According to r²SCAN, Sc₂MgZr₄ (Cmmm) has a field gradient Vzz (Sc) of -1.20 ×10²¹ V/m², a field gradient's asymmetry (Sc) of 0.88, a quadrupole coupling size (Sc) of 6.37 MHz, a highest NQR line (Sc) of 1.25 MHz, a field gradient Vzz (Mg) of -1.10 ×10²¹ V/m² and a field gradient's asymmetry (Mg) of 0.00.
According to r²SCAN, LaTiNbIr₂ (I4̄m2) has a field gradient Vzz (La) of 7.98 ×10²¹ V/m², a field gradient's asymmetry (La) of 0.00, a quadrupole coupling size (La) of 39.8 MHz, a highest NQR line (La) of 8.52 MHz, a field gradient Vzz (Ti) of 4.71 ×10²¹ V/m² and a field gradient's asymmetry (Ti) of 0.00.
According to r²SCAN, Nb₂Mn₃Ir (P6₃/mmc) has a field gradient Vzz (Nb) of 1.92 ×10²¹ V/m², a field gradient's asymmetry (Nb) of 0.68, a quadrupole coupling size (Nb) of 14.9 MHz, a highest NQR line (Nb) of 2.39 MHz, a field gradient Vzz (Mn) of 2.65 ×10²¹ V/m² and a field gradient's asymmetry (Mn) of 0.13.
At the r²SCAN level, YPt2GaGe (P4/nmm) shows a field gradient Vzz (Y) of 4.10 ×10²¹ V/m², a field gradient's asymmetry (Y) of 0.00, a field gradient Vzz (Ga) of -4.36 ×10²¹ V/m², a field gradient's asymmetry (Ga) of 0.00, a quadrupole coupling size (Ga) of 18.0 MHz and a highest NQR line (Ga) of 9.01 MHz.
According to r²SCAN, Mn₁₂Ge₄N₃ (P4/m) has a field gradient Vzz (Ge) of 5.40 ×10²¹ V/m², a field gradient's asymmetry (Ge) of 0.03, a quadrupole coupling size (Ge) of 25.6 MHz and a highest NQR line (Ge) of 4.26 MHz.
According to r²SCAN, NiCu₃ (Pmmn) has a field gradient Vzz (Ni) of 0.12 ×10²¹ V/m², a field gradient's asymmetry (Ni) of 0.24, a quadrupole coupling size (Ni) of 0.485 MHz and a highest NQR line (Ni) of 0.245 MHz.
At the r2SCAN+rVV10 level, C₃₂H₂₀CrF₁₀O₄P₂ (P1̄) shows a field gradient Vzz (Cr) of 6.89 ×10²¹ V/m², a field gradient's asymmetry (Cr) of 0.17, a quadrupole coupling size (Cr) of 25.0 MHz, a highest NQR line (Cr) of 12.6 MHz, a field gradient Vzz (P) of -9.10 ×10²¹ V/m² and a field gradient's asymmetry (P) of 0.61.
According to r²SCAN, Ta₄Nb₂Mo (P1̄) has a field gradient Vzz (Nb) of -2.32 ×10²¹ V/m², a field gradient's asymmetry (Nb) of 0.84, a quadrupole coupling size (Nb) of 18.0 MHz, a highest NQR line (Nb) of 2.82 MHz, a field gradient Vzz (Mo) of 1.46 ×10²¹ V/m² and a field gradient's asymmetry (Mo) of 0.41.
At the r²SCAN level, Ta₂MnRu (P4/mmm) shows a field gradient Vzz (Ta) of -1.50 ×10²¹ V/m², a field gradient's asymmetry (Ta) of 0.20, a quadrupole coupling size (Ta) of 115 MHz, a highest NQR line (Ta) of 24.5 MHz, a field gradient Vzz (Mn) of -1.36 ×10²¹ V/m² and a field gradient's asymmetry (Mn) of 0.00.
At the r2SCAN+rVV10 level, La₆CuSe₅ (C2/m) shows a field gradient Vzz (Cu) of 0.65 ×10²¹ V/m², a field gradient's asymmetry (Cu) of 0.97, a quadrupole coupling size (Cu) of 3.43 MHz and a highest NQR line (Cu) of 1.97 MHz.
At the r²SCAN level, Zn₃Ga₃Al (P6₃/m) shows a field gradient Vzz (Zn) of -1.53 ×10²¹ V/m², a field gradient's asymmetry (Zn) of 0.84, a quadrupole coupling size (Zn) of 4.51 MHz, a highest NQR line (Zn) of 1.22 MHz, a field gradient Vzz (Ga) of -1.26 ×10²¹ V/m² and a field gradient's asymmetry (Ga) of 0.38.
At the r²SCAN level, Ni₇Cu (Fm3̄m) shows a field gradient Vzz (Cu) of 0.00 ×10²¹ V/m².